low-density amorphous InGaZnO₄ (5.24 g/cm³), Zn atom (neighbours O at 1.97, 1.97 and 2.02 Å; H at 1.64 Å; nearest metal Zn at 3.10 Å; 1.64 Å from the defect) at interstitial H (charge -1; as H on metal; nearest metals Zn at 1.6 Å, In at 2.0 Å, Ga at 2.9 Å, Ga at 3.1 Å and In at 3.3 Å) | DFT (r2SCAN) (remark: such values missed their lab check; a learned potential made the glass; usually not the lowest form at this charge) | quadrupole coupling C_Q of ⁶⁷Zn 9.7 MHz | field-gradient asymmetry η 0.20